Calculated properties

1. bare α-quartz SiO2(0001), closed by siloxane bridges, etch step (*O)SiF3 + HCl(g) → *OH + SiClF3(g) (HCl breaking the last Si-O back bond; once the site has reacted with 3 HF), 1.44 nm² cell: HSE06-D3(BJ)//r2SCAN+rVV10 (remark: one edge is a state of the slab's back) E_LUMO − E_vac of the slab (after the step, any gaseous product desorbed) -1.90 eV